DFT results

[RPBE] (210)-oriented Co2GeMn surface (Fm-3m): RPBE energy of CH4 fragments coadsorbed on neighboring sites = -0.14 eV
[RPBE] LaNi2Al3 (Cmcm), (100) surface: RPBE energy of CH4 fragments coadsorbed on neighboring sites = 0.26 eV
[RPBE] (100)-oriented cubic Laves phase LaPt2 surface: RPBE energy of CH4 fragments coadsorbed on neighboring sites = 0.29 eV